Calculated properties

amorphous Ga-Zn-O with Ga:Zn = 2:1, O atom (bonded to 2 Ga and 1 Zn; 3.52 Å from the defect) at an O vacancy (charge 0; the missing O was bonded to 3 Ga; nearest metals Ga at 1.4 Å, Ga at 1.6 Å, Ga at 2.3 Å, Zn at 3.2 Å and Ga at 3.3 Å) / LAK on r2SCAN geometries (remark: such values missed their lab check; a learned potential made the glass) / ¹⁷O QCC (C_Q) 5.83 MHz
non-symmetric 37° GB on ($\bar{4}$ $\bar{3}$ 5)_1/($\bar{1}$ 0 1)_2 in the θ phase of CuAl$_{2}$ / r²SCAN (remark: a lower structure may exist) / largest interstitial void radius (void center to nearest nucleus) 2.18 Å
Al in place of one Ti atom 1.3 Å below the Al-terminated Al3Ti(110) surface / rev-vdW-DF2 (remark: this method missed its lab check on pure metals) / E$_{f}$(Al_Ti) with respect to solid Al and Ti 1.62 eV / segregation energy ΔE$_{seg}$ referenced to a like site 4.0 Å beneath the surface (negative values favour this site) -0.03 eV
interstitial hydrogen near the interface between amorphous HfO$_{2}$ and the underlying amorphous InGaZnO$_{4}$, a-HfO$_{2}$, 0.5 Å from interface 1, 1 O (q = +1) or 1 In + 1 Zn (q = -1) neighbors, E$_{F}$ at a-InGaZnO$_{4}$ VBM, chemical potential from the H$_{2}$ molecule / r²SCAN (remark: one site in one model; not checked against measurements) / defect formation energy in charge state +1 -2.44 eV / defect formation energy in charge state -1 3.36 eV